HISS run on BaInAlGe2 (P3m1) finished: lowest optical phonon at the zone centre (negative if imaginary) = 53.23 cm⁻¹
HSE run on AcCuTeO6 (P312), +1.2% shear strain between [11-20] and [0001] finished: lowest optical phonon at the zone centre (negative if imaginary) = 96.32 cm⁻¹
PET-MAD-S 1.6 (machine-learned potential) run on Cs2MgCdBr6 (Fm-3m) finished: lowest optical phonon at the zone centre (negative if imaginary) = -27.10 cm⁻¹
rVV10 run on HfCl4 (I-42m) finished: lowest optical phonon at the zone centre (negative if imaginary) = 68.99 cm⁻¹
rVV10 run on SnGeBi2S5 (R3m) finished: lowest optical phonon at the zone centre (negative if imaginary) = 25.99 cm⁻¹
GGA-PBEsol run on Hf2ZrN (Cmmm), +2.4% uniaxial strain along [010], other dimensions held finished: lowest optical phonon at the zone centre (negative if imaginary) = 114.3 cm⁻¹
GGA-PBEsol run on HfO2 (Pbca) finished: lowest optical phonon at the zone centre (negative if imaginary) = 77.14 cm⁻¹, mean electronic relative permittivity = 4.529, long-wavelength refractive index (mean over directions) = 2.128 [measured: HfO2 (phase not stated): electronic permittivity = 4 (refractive index squared), refractive index = 1.95 (infrared)]
PET-OMAD-S (machine-learned potential) run on ScW5 (Cmmm) finished: lowest optical phonon at the zone centre (negative if imaginary) = 139.0 cm⁻¹
GGA-PBEsol run on ordered In0.375Ga0.625As (P3m1) finished: lowest optical phonon at the zone centre (negative if imaginary) = 24.80 cm⁻¹, mean lattice thermal conductivity at 300 K = 12.00 W/(m K), lattice thermal conductivity across the c axis at 300 K = 13.61 W/(m K), lattice thermal conductivity along the c axis at 300 K = 8.777 W/(m K), mean lattice thermal conductivity at 300 K with a single isotope of each element = 12.09 W/(m K)
HSE run on CoSi (Pnma), +1% uniaxial strain along [010] finished: lowest optical phonon at the zone centre (negative if imaginary) = -171.9 cm⁻¹
HSE12 run on Sc2PN (P4/mmm), at 4.5 GPa finished: lowest optical phonon at the zone centre (negative if imaginary) = -192.6 cm⁻¹
GGA-PBEsol run on Zn2SiO4 (I-42d), at 9 GPa finished: lowest optical phonon at the zone centre (negative if imaginary) = 82.53 cm⁻¹, mean electronic relative permittivity = 3.497, long-wavelength refractive index (mean over directions) = 1.870, birefringence (extraordinary less ordinary index) = -0.024 [measured: Zn2SiO4 (willemite, R-3) at ambient pressure: refractive index = 1.69 (at 589 nm), size of the birefringence = 0.03 (at 589 nm)]
PET-OMat-S (machine-learned potential) run on ordered AlAs0.75Sb0.25 (P3m1), on the lattice of Ga4As3Sb finished: lowest optical phonon at the zone centre (negative if imaginary) = 46.64 cm⁻¹
r²SCAN run on Y6Zn4GaSn (C2/m) finished: lowest optical phonon at the zone centre (negative if imaginary) = 64.43 cm⁻¹
DFT-LDA run on orthorhombic GeS (Pnma) (remark: doubtful: it relaxed to a cell whose proportions differ from the given one's by over 8%) finished: lowest optical phonon at the zone centre (negative if imaginary) = 55.07 cm⁻¹
GGA-PBEsol run on ordered In0.25Al0.75As (P3m1) finished: lowest optical phonon at the zone centre (negative if imaginary) = 41.93 cm⁻¹, mean lattice thermal conductivity at 300 K = 19.89 W/(m K), lattice thermal conductivity across the c axis at 300 K = 24.24 W/(m K), lattice thermal conductivity along the c axis at 300 K = 11.19 W/(m K), mean lattice thermal conductivity at 300 K with a single isotope of each element = 19.90 W/(m K)
r2SCAN+D3(BJ)-ATM run on BaSrLa4Mg2O10 (I422) finished: lowest optical phonon at the zone centre (negative if imaginary) = 42.18 cm⁻¹, mean electronic relative permittivity = 4.167, long-wavelength refractive index (mean over directions) = 2.041, birefringence (extraordinary less ordinary index) = -0.096
GGA-PBEsol run on Sr2Zn2In2Al3Ga (C2) finished: lowest optical phonon at the zone centre (negative if imaginary) = 65.60 cm⁻¹
GGA-PBEsol run on Sr3PbTe4 (P4/mmm) finished: lowest optical phonon at the zone centre (negative if imaginary) = 22.81 cm⁻¹, mean electronic relative permittivity = 9.698, long-wavelength refractive index (mean over directions) = 3.114
PBEsol+D3(BJ) run on Ba2HfSe4 (I4/mmm), +1.5% biaxial strain in the (001) plane, other dimensions held finished: lowest optical phonon at the zone centre (negative if imaginary) = -33.55 cm⁻¹
HSE run on Rb2AlH5 (P4/mmm) finished: lowest optical phonon at the zone centre (negative if imaginary) = 68.32 cm⁻¹
r²SCAN run on La3Sn2Ga (P-3m1) finished: lowest optical phonon at the zone centre (negative if imaginary) = 41.89 cm⁻¹
r²SCAN run on CaZr2SO8 (Cmmm) finished: lowest optical phonon at the zone centre (negative if imaginary) = 39.05 cm⁻¹
DFT-LDA run on Mg2C3 (Pnnm), -1.2% biaxial strain in the (001) plane finished: lowest optical phonon at the zone centre (negative if imaginary) = 100.2 cm⁻¹, mean electronic relative permittivity = 5.619, long-wavelength refractive index (mean over directions) = 2.370
DFT-LDA run on ordered Sn0.25Ge0.625Si0.125 (P3m1) finished: lowest optical phonon at the zone centre (negative if imaginary) = 43.14 cm⁻¹
PET-MAD-S 1.6 (machine-learned potential) run on Tl3AsSe3 (R3m), at 0.5 GPa finished: lowest optical phonon at the zone centre (negative if imaginary) = 23.40 cm⁻¹
GGA-PBEsol run on chalcopyrite BeSiN2 (I-42d) finished: lowest optical phonon at the zone centre (negative if imaginary) = 433.2 cm⁻¹
HSE run on Sc2FeCuCo4C2 (I4/mmm), at 4 GPa finished: lowest optical phonon at the zone centre (negative if imaginary) = 86.34 cm⁻¹
GGA-PBEsol run on ordered GaP0.6As0.4 (Cm), at 2 GPa finished: lowest optical phonon at the zone centre (negative if imaginary) = 68.59 cm⁻¹, mean electronic relative permittivity = 11.46, long-wavelength refractive index (mean over directions) = 3.386
HSE run on W3Mo3Ru2 (P-4m2) finished: lowest optical phonon at the zone centre (negative if imaginary) = 80.39 cm⁻¹
PET-OMAD-S (machine-learned potential) run on Ta4AlGe (I422) finished: lowest optical phonon at the zone centre (negative if imaginary) = 92.03 cm⁻¹
SOGGA run on delafossite AgInO2 (R-3m), +1% uniaxial strain along [11-20] finished: lowest optical phonon at the zone centre (negative if imaginary) = 83.53 cm⁻¹